In-doped wurtzite GaN with In on 16.7% of cation sites, (0001) film, +3% biaxial strain, one Ga₄₀In₈N₄₈ SQS, single-domain by r2SCAN+rVV10 (remark: not checked against measurements) => piezoelectric constant e33 1.30 C/m², piezoelectric constant e31 -0.21 C/m², piezoelectric constant e15 -0.18 C/m², piezoelectric constant e31,f of a clamped film -0.58 C/m²
wurtzite-structure GaN containing 4.17 at.% strontium and 4.17 at.% tin relative to total cations, fully relaxed, single Ga₄₄Sr₂Sn₂N₄₈ SQS by DFT-LDA (remark: not checked against measurements) => static permittivity perpendicular to c (at fixed strain) 10.27, static permittivity along c (at fixed strain) 11.48
amorphous Si3N4 with 4.3 NH2 and 4.3 NH per nm², reaction [C11H19O2]* + MoCl5 → Cl* + [C11H19O2]MoCl4 at a full inhibitor layer of 2,2,6,6-tetramethyl-3,5-heptanedione (enol) (bound by Hthd + NH2* → C11H19O2* + NH3; 1.7 per nm²), less one molecule per cell,, 1.16 nm² cell, gas at 10 Pa by transition-state theory on r2SCAN+rVV10 (remark: not checked against measurements; a higher saddle may lie on the way; from a constrained structure, not a true saddle; its edge-sharing tetrahedra may be unusually reactive; its electronic state is in doubt; one patch of a glass that a learned potential made; the adsorbed precursor is ionized, so this holds only at about one per cell; the reference layer relaxed to a lower form; the slab has a lower form; with estimated vibrations) => log10 of the net rate per site in s⁻¹, ignoring competing reactions (250 °C) -26.7, log10 of the net rate per site in s⁻¹, ignoring competing reactions (400 °C) -21.3, log10 of the net rate per site in s⁻¹, ignoring competing reactions (550 °C) -17.8
gas-phase reaction TiCp(NMe2)3 + H2O → TiCp(NMe2)2(OH) + HNMe2 by PBE0-D3(BJ) => magnitude of the transition state's imaginary frequency 556 cm-1, O-H distance in the transition state (breaking bond) 1.122 Å, Ti-N distance in the transition state (breaking bond) 2.175 Å, N-H distance in the transition state (forming bond) 1.366 Å, Ti-O distance in the transition state (forming bond) 2.339 Å
aqueous conversion of [Zn(H2P2O7)(H2O)4] (octahedral, singlet, ligand bound by 2 phosphoryl O, protonated at phosphoryl O ×2) to [Zn(H2P2O7)(H2O)5] (octahedral, singlet, ligand bound by 1 phosphoryl O, protonated at phosphoryl O ×2), balanced by liquid water; ligand, in any protonation state: pyrophosphate by ωB97M-V/SMD//B3LYP-D4 with 12 explicit outer waters and a learned potential's vibrations (remark: not checked against measurements; unsure by about 10 kJ/mol) => standard Gibbs energy change at 25 °C 8.0 kJ/mol
Sn(NMe2)4 adsorbed on TiN(111), with a full layer of O in the places of the next N, not dissociated, surface concentration 1.08E14 cm-2 by rev-vdW-DF2 (remark: an idealized termination; a bond of the surface opens) => shortest bond from adsorbate N to surface Ti 2.29 Å
Hf₀.₇₅Zr₀.₂₅O₂ in the polar orthorhombic phase (space group Pca2_1, No. 29) with uncompensated V_O on 3.12% of O sites, zero stress, one Hf₂₄Zr₈O₆₂ SQS supercell, coherent switching path through the t-phase by DFT (r2SCAN) (remark: the same calculation in r2SCAN+rVV10 missed its lab check; real films switch at far lower fields) => intrinsic coercive field from the path's steepest slope (forward) 15.3 MV/cm, intrinsic coercive field from the path's steepest slope (backward) 15.7 MV/cm
SiOCH, modeled as methylated amorphous SiO₂ with 2.8 Si-CH₃ and 1.4 OH per nm², reaction C-H* + RuO4 → C-(RuO4·H)* at a full inhibitor layer of octylphosphonic acid (bound by OctPO3H2 + OH* → PC8H18O3* + H2O; 0.7 per nm²), surface cell area 1.45 nm², p = 10 Pa by transition-state theory on rev-vdW-DF2//r2SCAN+rVV10 (remark: not checked against measurements; an unconfirmed saddle; one patch of a glass that a learned potential made; the slab may have a lower form; with estimated vibrations) => log10 of the rate constant of the reaction from the adsorbed state in s⁻¹ (250 °C) 1.8
single Rh adatom on bare CoSi2(111), ending in a Si-Co-Si trilayer by rev-vdW-DF2 (remark: the same calculation in r2SCAN+rVV10 missed its lab check on metal adatoms) => adsorption energy from the free atom (negative if bound) -6.762 eV
Ir4 cluster adsorbed on the bare WC(0001) surface with W termination, non-reacted adsorption configuration by r2SCAN+rVV10 (remark: this method missed its lab check; a larger cell may hold a lower, longer shape) => energy of the heaped or upright form less the flat-lying form 3.03 eV
CN(ads) on Ir(111), surface cell area 1.03 nm² by rev-vdW-DF2 => mean formation energy per adsorbate (1.0 per nm², against CH4(g), NH3(g) and H2(g)) 2.42 eV, mean formation energy per adsorbate (1.9 per nm², against CH4(g), NH3(g) and H2(g)) 2.42 eV, mean formation energy per adsorbate (3.9 per nm², against CH4(g), NH3(g) and H2(g)) 2.47 eV, mean formation energy per adsorbate (5.8 per nm², against CH4(g), NH3(g) and H2(g)) 2.52 eV, mean formation energy per adsorbate (6.8 per nm², against CH4(g), NH3(g) and H2(g)) 2.58 eV, mean formation energy per adsorbate (7.8 per nm², against CH4(g), NH3(g) and H2(g)) 2.67 eV
MoO(NH₂)Cl₂* dissociation to MoO(NH₂)Cl* and Cl* on the Mo/N termination of β-Mo₂N(001) by optB88-vdW//rev-vdW-DF2 (remark: the same calculation in rev-vdW-DF2 missed its lab check; the program warned about an electronic state) => activation barrier from the adsorbed reactant 0.54 eV
HF-covered GaAs(110) (8.9 HF/nm², initially bare), reaction HF(g) → HF(surface, split or whole), 1.35 nm² surface cell by r2SCAN+rVV10 (remark: this method missed its lab check on metals) => mean reaction energy (from zero up to this coverage) -0.83 eV, mean reaction energy (from 6.7 per nm² up to this coverage) -0.57 eV
Nb-doped 2H-WS₂ (P63/mmc) with 3.12% of W sites substituted (5.7×10²⁰ cm⁻³), bulk layered material, ordered neutral dopants, lattice constants fixed at pristine r2SCAN+rVV10 values, SOC neglected by LAK on r2SCAN+rVV10 geometries (remark: not checked against measurements) => Fermi level below the valence band edge (undoped host with as many holes in rigid bands) 0.368 eV, density of states at the Fermi level (undoped host with as many holes in rigid bands) 2.6e+21 per eV per cm³
(001)-stacked superlattice of perovskite-structured SrTiO₃ and BaTiO₃, 1 and 1 cation planes in turn, stress-free, space group Cm, pseudocubic axes a ≤ b by DFT (PBEsol) (remark: the same calculation in PBEsol on the r2SCAN+rVV10 structure missed its lab check) => optical permittivity along a 6.09, optical permittivity along b 6.09, optical permittivity along c 6.18
Ti_W defect 2.2 Å below the W(110) surface by r2SCAN+rVV10 on rescaled rev-vdW-DF2 geometries (remark: the same calculation in rev-vdW-DF2 missed its lab check on pure metals) => substitution energy (Ti taken from solid Ti, W returned to solid W) -0.81 eV, segregation energy (from the like site 4.4 Å deep, negative if this site is favored) 0.05 eV
amorphous In₂O₃, O atom (neighbours In at 2.12 Å (which has 6 O), In at 2.19 Å (6 O), In at 2.22 Å (6 O), In at 2.30 Å (6 O); 2.67 Å from the defect) at interstitial H (charge -1; as H on metal; nearest metals In at 1.8 Å, In at 2.0 Å, In at 2.2 Å, In at 3.0 Å and In at 3.4 Å) by LAK ΔSCF on r2SCAN geometries (remark: not checked against measurements; a learned potential made the glass; usually not the lowest form at this charge; includes a lasting rearrangement of the glass; without the cell's charged background, about 0.2 eV higher per unit of positive charge) => core-level O 1s binding-energy shift (relative to its element's mean in the defect-free film) -0.16 eV
free pair of neutral oxygen and barium atoms, collision: head-on, energy: CM frame, electronic state: lowest found by scalar-relativistic Hartree-Fock (remark: not checked against measurements) => distance of closest approach (at 1 eV) 1.532 Å, distance of closest approach (at 3 eV) 1.476 Å, distance of closest approach (at 10 eV) 1.330 Å, distance of closest approach (at 30 eV) 1.154 Å, distance of closest approach (at 100 eV) 0.934 Å, distance of closest approach (at 300 eV) 0.707 Å
substitutional nitrogen impurity (N_O) in amorphous InGaZnO₄, O position, pre-defect bond distances (Å): 1.85 (Ga), 2.05 (Zn), 2.16 (In), 2.55 (In) by HSE06 (relaxed in HSE06) (remark: a learned potential made the glass; not checked against measurements, and a related check on crystals missed; one site in one model) => reaction energy of filling the O vacancy (negative if favourable) (from ½N2, charge 0 when empty and -1 when filled, Fermi level at the conduction band minimum) -0.04 eV, reaction energy of filling the O vacancy (negative if favourable) (from ½N2, charge +2 when empty and -1 when filled, Fermi level at the conduction band minimum) -0.08 eV
Si-doped t-HfO₂ (P42/nmc, 6.25% Si on cation sites), lattice-matched to the polar phase's (111) plane under 0% biaxial strain, own minimum-energy orientation, cation disorder from a single Hf₃₀Si₂O₆₄ SQS by DFT (r2SCAN) (remark: not checked against measurements; the tetragonal cell is distorted, and is tetragonal only on average) => mean optical permittivity 4.60
wurtzite-structure GaN, (0001) layer under equibiaxial strain of +3%, domain-wall-free polarity inversion through the h-BN-like layered structure by r2SCAN+rVV10 (remark: this method missed its lab check; real films switch at far lower fields) => intrinsic coercive field from the path's steepest slope (forward) 34.8 MV/cm, intrinsic coercive field from the path's steepest slope (backward) 34.8 MV/cm
the reaction Rh(MeCp)* → Rh(cyclo[C(CH2)CHCHCHCH])* + H* on Rh(111) by harmonic transition-state theory on rev-vdW-DF2 (remark: this method missed its lab check on barriers) => log10 of the forward rate constant in s⁻¹ (200 °C) 4.9, log10 of the forward rate constant in s⁻¹ (300 °C) 6.2, log10 of the forward rate constant in s⁻¹ (400 °C) 7.1, log10 of the backward rate constant in s⁻¹ (300 °C, per site at unit coverages) 4.2
amorphous Ga₂O₃, Ga atom (bonded to 5 O; to 4 O without the defect; 3.92 Å from the defect) at interstitial H (charge -1; as H on metal; nearest metals Ga at 1.6 Å, Ga at 1.9 Å, Ga at 2.8 Å, Ga at 2.9 Å and Ga at 2.9 Å) by LAK on r2SCAN geometries (remark: such values missed their lab check; a learned potential made the glass; usually not the lowest form at this charge) => quadrupole coupling C_Q of ⁷¹Ga -10.7 MHz
an isolated pair of neutral Br and Cd atoms, lowest electronic state found, spin-unrestricted by scalar-relativistic r2SCAN (remark: spin-contaminated, so the true ground state's may differ) => net number of unpaired spins (0.4 Å apart) 1, net number of unpaired spins (0.45 Å apart) 1, net number of unpaired spins (0.5 Å apart) 1
free pair of neutral phosphorus and rubidium atoms, classical trajectories on the repulsive branch of the lowest potential curve found, at the stated c.m. energy by scalar-relativistic Hartree-Fock (remark: not checked against measurements) => momentum-transfer cross section (at 100 eV) 4.10 Å², momentum-transfer cross section (at 300 eV) 2.33 Å², momentum-transfer cross section (at 1000 eV) 1.10 Å², momentum-transfer cross section (at 3000 eV) 0.514 Å²
aqueous cleavage of the Si-H bond of Si(OSiH3)(SiH3)(OH)-H (a cluster model of silicon with oxygen) by water, +3 explicit H2O, pure H2O, associative, not the lowest path found by LC-ωPBE-D3(BJ)/SMD//B3LYP-D4 (remark: this method missed its lab check) => Gibbs energy barrier at 25 °C (largest rise from the reactants or any minimum reached first) 96.6 kJ/mol
Ta [Im-3m], free-standing 0.67 nm thick (111) film, 7 atomic layers, 300 K, current along [1-21] by RPBE on rescaled r2SCAN geometries (remark: not checked against measurements; functionals differ widely on its moments) => ballistic conductance per width 5.81 G₀/nm, ballistic conductance per cross-sectional area 0.667 ×10¹⁵ S/m², ratio to the bulk's ballistic conductance per area 0.393, ratio to the bulk's conductivity (at the same constant relaxation time) 0.178
a free-standing (112) film of 16 cation layers cut from tetragonal (P42/nmc) HfO2, indexed on a 3.6 × 3.6 × 5.2 Å cell, bare, held to its symmetry by r2SCAN+rVV10 (remark: the same calculation in HSE06 missed its lab check; keeps its phase only while its symmetry is held; the k-mesh can miss a band edge) => ionisation energy (from the bulk band edge, mean of both faces) 6.14 eV
AlN [P6₃mc, no. 186], ordered substitutional alloy with Si occupying 1/8 of the Al sites, wurtzite, charge-neutral Al₇SiN₈ supercell, space group P3m1, (101̄0)[1̄21̄0] shear, other stress components relaxed by RPBE (remark: not checked against measurements; earlier instabilities weren't tested) => ideal shear strength (first peak of the true stress) 16.7 GPa, engineering shear strain at the peak stress 24.5 %, change in the ideal shear strength from the pure host's -6.9 %
In-Ga-O in the amorphous phase (In:Ga at. ratio 1:1), Ga atom (bonded to 6 O; 3.74 Å from the defect) at an O vacancy holding one H (charge -1; as H on metal; the missing O was bonded to 3 In and 1 Ga; nearest metals Ga at 1.7 Å, In at 1.8 Å, In at 2.5 Å, Ga at 3.6 Å and Ga at 3.7 Å) by DFT (r2SCAN) (remark: such values missed their lab check; a learned potential made the glass; metals trap two of the electrons, and in HSE06 such forms are almost never as stable as charge +1) => quadrupole coupling C_Q of ⁷¹Ga -14.6 MHz, field-gradient asymmetry η 0.46
SOCl₂ on an otherwise clean Cu(111) surface, coverage 1.14 per nm², reacted: split into SO (on Cu) and 2 × Cl (on Cu), 2 S-Cl bonds opened by rev-vdW-DF2 (remark: the same calculation in r2SCAN+rVV10 missed its lab check) => reactive adsorption energy from the gas (negative if exothermic) -3.62 eV
an isolated pair of neutral Ar and Ca atoms, lowest electronic state found, relative to the separate atoms by scalar-relativistic r2SCAN (remark: not checked against measurements) => interaction energy (0.5 Å apart) 834.4 eV, interaction energy (0.6 Å apart) 510.4 eV, interaction energy (0.7 Å apart) 333.1 eV, interaction energy (0.8 Å apart) 214.3 eV, interaction energy (0.9 Å apart) 137.8 eV, interaction energy (1 Å apart) 92.49 eV